Calculated properties

Crystal  Symmetry  System  Functional  Remark  Top optical phonon [cm⁻¹]
C₇H₅F₂NO  P2₁  at p = 6 GPa  rVV10  without LO-TO splitting  3198